Calculated properties

crystal & space group & case & method & remark & result \\
\hline
BAs & F-43m & coherent twin boundary on (111), a rotation twin, repeated every 36 Å & HSE06 on r2SCAN geometries & not checked against measurements; a shift away from the gap comes only from the repetition & calculated narrowing of the energy gap E$_{g}$ -0.026 eV; valence-band offset relative to the perfect crystal (positive when the edge is higher) 0.020 eV; conduction band offset relative to the perfect crystal (positive upward) 0.047 eV \\
zinc sulfide & F$\bar{4}$3m & antiphase domain boundary on (110), after a lateral shift from the ideal structure, 2% in-plane biaxial compressive strain, fault spacing 31 Å & TASK on r2SCAN geometries & not checked against measurements & calculated narrowing of the energy gap E$_{g}$ 2.471 eV; valence-band offset relative to the perfect crystal (positive when the edge is higher) 1.098 eV; conduction band offset relative to the perfect crystal (positive upward) -1.373 eV \\
indium nitride & P6$_{3}$mc & (0001) I1 intrinsic stacking fault, ε$_{xx}$ = ε$_{yy}$ = +2% with x and y in the plane, one per 48 Å in a periodic cell & TASK on r2SCAN geometries & not checked against measurements & calculated narrowing of the energy gap E$_{g}$ 0.029 eV; valence-band offset relative to the perfect crystal (positive when the edge is higher) 0.007 eV; conduction band offset relative to the perfect crystal (positive upward) -0.023 eV \\
beryllium oxide & P6$_{3}$mc & (0001) I1 intrinsic stacking fault, normal strain of +3% across the plane (positive = tensile), σ$_{⊥}$ held at the resulting value and its work included, one per 47 Å in a periodic cell & DFT-r2SCAN & not checked against measurements & calculated narrowing of the energy gap E$_{g}$ 0.024 eV; valence-band offset relative to the perfect crystal (positive when the edge is higher) 0.016 eV; conduction band offset relative to the perfect crystal (positive upward) -0.008 eV \\
aluminum arsenide & F$\bar{4}$3m & antiphase domain boundary on (110), offset in-plane from the ideal structure, fixed normal stress giving 3% compression along the normal, incl. work against it, fault separation d = 30 Å & TASK on r2SCAN geometries & not checked against measurements & calculated narrowing of the energy gap E$_{g}$ 0.696 eV; valence-band offset relative to the perfect crystal (positive when the edge is higher) 0.598 eV; conduction band offset relative to the perfect crystal (positive upward) -0.098 eV \\
silicon carbide & P6$_{3}$mc & (4,2) single Shockley-type stacking fault on (0001), 6H polytype, Zhdanov stacking sequence running towards the silicon face, under 2% in-plane biaxial compression, periodically repeated at 45 Å intervals & DFT-r2SCAN & not checked against measurements; a shift away from the gap comes only from the repetition & calculated narrowing of the energy gap E$_{g}$ 0.176 eV; valence-band offset relative to the perfect crystal (positive when the edge is higher) -0.004 eV; conduction band offset relative to the perfect crystal (positive upward) -0.180 eV \\
GaN & P63mc & prismatic stacking fault on (11-20), with a shift of 1/2[1-101], repeated every 30 Å & TASK on r2SCAN geometries & not checked against measurements & calculated narrowing of the energy gap E$_{g}$ 0.096 eV; valence-band offset relative to the perfect crystal (positive when the edge is higher) 0.084 eV; conduction band offset relative to the perfect crystal (positive upward) -0.011 eV \\
indium antimonide & F$\bar{4}$3m & intrinsic stacking fault (ISF) on (111), 2% biaxial compressive strain in the plane, periodic repeat of 54 Å & HSE06 on r2SCAN geometries & not checked against measurements; a shift away from the gap comes only from the repetition & calculated narrowing of the energy gap E$_{g}$ 0.002 eV; valence-band offset relative to the perfect crystal (positive when the edge is higher) 0.011 eV; conduction band offset relative to the perfect crystal (positive upward) 0.009 eV \\
ZnTe & F-43m & coherent twin boundary on (111), a rotation twin, under 3% compressive strain along the plane's normal, counting the work against that constant stress, repeated every 34 Å & DFT-r2SCAN & not checked against measurements; a shift away from the gap comes only from the repetition & calculated narrowing of the energy gap E$_{g}$ -0.015 eV; valence-band offset relative to the perfect crystal (positive when the edge is higher) -0.008 eV; conduction band offset relative to the perfect crystal (positive upward) 0.007 eV \\
germanium & Fd$\bar{3}$m & intrinsic stacking fault (ISF) on (111), repeat distance 46 Å & TASK on r2SCAN geometries & not checked against measurements & calculated narrowing of the energy gap E$_{g}$ 0.120 eV; valence-band offset relative to the perfect crystal (positive when the edge is higher) 0.039 eV; conduction band offset relative to the perfect crystal (positive upward) -0.081 eV \\
indium arsenide & F$\bar{4}$3m & (111) CTB, twinned by rotation, not reflection, normal strain −3%, stress held constant and its work counted, boundary recurring every 34 Å & TASK on r2SCAN geometries & not checked against measurements; a shift away from the gap comes only from the repetition & calculated narrowing of the energy gap E$_{g}$ -0.014 eV; valence-band offset relative to the perfect crystal (positive when the edge is higher) -0.003 eV; conduction band offset relative to the perfect crystal (positive upward) 0.011 eV \\
silicon & P6$_{3}$/mmc & I$_{2}$ stacking fault on (0001), repeat distance 51 Å & DFT-r2SCAN & not checked against measurements; a shift away from the gap comes only from the repetition & calculated narrowing of the energy gap E$_{g}$ -0.019 eV; valence-band offset relative to the perfect crystal (positive when the edge is higher) -0.018 eV; conduction band offset relative to the perfect crystal (positive upward) 0.001 eV \\
AlN & P63mc & extrinsic stacking fault on (0001), repeated every 52 Å & HSE06 on r2SCAN geometries & - & calculated narrowing of the energy gap E$_{g}$ 0.867 eV; valence-band offset relative to the perfect crystal (positive when the edge is higher) 0.114 eV; conduction band offset relative to the perfect crystal (positive upward) -0.753 eV; calculated band gap of the unfaulted crystal 5.596 eV \\
indium phosphide & F$\bar{4}$3m & (111) CTB, rotation-type twin, biaxially compressed by 2% in the fault plane, boundary-to-boundary separation 34 Å & DFT-r2SCAN & not checked against measurements; a shift away from the gap comes only from the repetition & calculated narrowing of the energy gap E$_{g}$ -0.003 eV; valence-band offset relative to the perfect crystal (positive when the edge is higher) 0.005 eV; conduction band offset relative to the perfect crystal (positive upward) 0.008 eV \\
beryllium selenide & F$\bar{4}$3m & (111) CTB, rotation-type twin, boundary-to-boundary separation 36 Å & HSE06 on r2SCAN geometries & not checked against measurements; a shift away from the gap comes only from the repetition & calculated narrowing of the energy gap E$_{g}$ -0.044 eV; valence-band offset relative to the perfect crystal (positive when the edge is higher) 0.009 eV; conduction band offset relative to the perfect crystal (positive upward) 0.053 eV \\
cadmium telluride & F$\bar{4}$3m & antiphase domain boundary on (110), with in-plane displacement from the ideal configuration, biaxial strain ε$_{∥}$ = +2%, fault repeat distance 30 Å & DFT-r2SCAN & not checked against measurements & calculated narrowing of the energy gap E$_{g}$ 0.550 eV; valence-band offset relative to the perfect crystal (positive when the edge is higher) 0.458 eV; conduction band offset relative to the perfect crystal (positive upward) -0.093 eV \\